First-principles data

HSE06 gives Ga₃InP₃As (Pm) an a of 6.532 Å, a b of 3.960 Å, a c-axis length of 6.875 Å, a density of 4.593 g cm⁻³, a nearest-neighbor distance averaged over all atoms of 2.395 Å and a lattice parameter β (conventional cell) of 90.01 deg.
PBEsol predicts that tellurium at the selenium position (5-fold site) in Pd₃Se₄ (P1̄) (substituted fraction x = 1/20) has an a of 3.867 Å, a b of 6.365 Å, a c-axis length of 6.524 Å, an average of the 5 shortest interatomic distances from the doping site of 2.688 Å and a per-atom volume change ΔV/V0 of 1.063 %.
r2SCAN+D3(BJ) gives MoTiV₂S₈ (Pmm2) an a of 3.202 Å, a b of 11.96 Å and a c-axis length of 5.580 Å.
r2SCAN predicts that bismuth at the antimony position (site 2 of 2) in Mg₂NaCsSb₂ (P4mm) (substituted fraction x = 1/8) has an a of 4.756 Å, a c-axis length of 9.254 Å, an average of the 4 shortest interatomic distances from the doping site of 2.926 Å and a per-atom volume change ΔV/V0 of 0.540 %.
r2SCAN gives RuCaAsF (P4/nmm) an a of 4.053 Å, a c-axis length of 8.109 Å, a density of 5.862 g cm⁻³, a nearest-neighbor distance averaged over all atoms of 2.396 Å and a closest atom–atom distance of 2.370 Å.
r2SCAN gives indium at the zinc position in ZnKSb (P6̄m2) (substituted fraction x = 1/8) an a of 4.555 Å, a c-axis length of 5.384 Å, an average of the 3 shortest interatomic distances from the doping site of 2.771 Å and a per-atom volume change ΔV/V0 of 2.311 %.
r2SCAN gives Fe6Co3Pt4Ni3 (Cmmm) an a of 7.309 Å, a b of 7.368 Å and a c-axis length of 7.452 Å.
r2SCAN gives bismuth at the tin position in SnGe₅SeTe₅ (Pm) (substituted fraction x = 1/4) an a of 7.826 Å, a b of 4.203 Å, a c-axis length of 10.37 Å, an average of the 6 shortest interatomic distances from the doping site of 3.170 Å and a per-atom volume change ΔV/V0 of 0.114 %.
r2SCAN gives copper at the germanium position in a sheet of GeS (substituted fraction x = 1/16) an a of 3.470 Å, a z_max − z_min of the atomic positions of 1.671 Å, an average of the 3 shortest interatomic distances from the doping site of 2.185 Å and a relative change in area per atom of 0.767 %.
PBEsol predicts that cadmium at the silver position (next to 6 Ag and 6 Cu) in Cu₅Ag₂Ni (R3m) (12.5% Cd doping) has an a of 2.648 Å, a c-axis length of 50.41 Å, an average of the 12 shortest interatomic distances from the doping site of 2.694 Å and a per-atom volume change ΔV/V0 of 0.621 %.
r2SCAN gives Ta substituting for Sc (next to 2 C and 1 N) in Sc4CNSe2 (P2/m) (1 in 16) an a of 5.976 Å, a b of 3.452 Å, a c-axis length of 6.404 Å, an average of the 3 shortest interatomic distances from the doping site of 2.195 Å and a per-atom volume change ΔV/V0 of -0.786 %.
r2SCAN gives Si substituting for Te in Cu2ZnGeTe4 (I-42m) (1 in 16) an a of 5.967 Å, a c-axis length of 11.99 Å, an average of the 4 shortest interatomic distances from the doping site of 2.360 Å and a per-atom volume change ΔV/V0 of -1.973 %.
r2SCAN predicts that phosphorus at the selenium position (next to 1 Cu) in CuLa₂CsSe₄ (Cmcm) (substituted fraction x = 1/16) has an a of 4.328 Å, a b of 15.18 Å, a c-axis length of 14.84 Å, a mean separation between the doped site and its nearest neighbour (NN) of 2.275 Å and a per-atom volume change ΔV/V0 of -0.134 %.
r2SCAN gives indium at the cadmium position (next to 1 S, 1 Se and 2 Te) in Cd₄SSe₂Te (Pma2) (substituted fraction x = 1/16) an a of 8.767 Å, a b of 8.781 Å, a c-axis length of 6.180 Å, an average of the 4 shortest interatomic distances from the doping site of 2.722 Å and a per-atom volume change ΔV/V0 of 1.134 %.
r2SCAN predicts that aluminum at the silicon position (site 6 of 14) in GeSi₇ (P1) (substituted fraction x = 1/28) has an a of 3.875 Å, a b of 8.683 Å, a c-axis length of 10.22 Å, an average of the 4 shortest interatomic distances from the doping site of 2.430 Å and a per-atom volume change ΔV/V0 of 0.759 %.
As measured, Pd2CeGe2 (I4/mmm) has a = 4.369, c = 10.055 Å (CeAl2Ga2 type). PBEsol predicts that Pd₂CeGe₂ (I4/mmm) has an a of 4.239 Å and a c-axis length of 10.15 Å.